Computed values

Mg3Zn3SSe5 in Cm, No. 8 / PET-OMAD-S (machine-learned potential) / volume per atom: 24 A^3/atom
MgZnF4 in Cmmm, -0.75% biaxial strain in the (001) plane / PBE+D4 / elastic strain energy: 0.619 meV atom⁻¹ / avg. in-plane stress (+ = tension): -1.146 GPa
hexagonal LaBr3, (0001) biaxial strain, ε = -1.2% / DFT-PBEsol / strain perpendicular to the (0001) plane: 1.207 %
Zn4SSe3 in Pm, No. 6 / PBE0@PBE / theoretical band-gap energy: 3.3 eV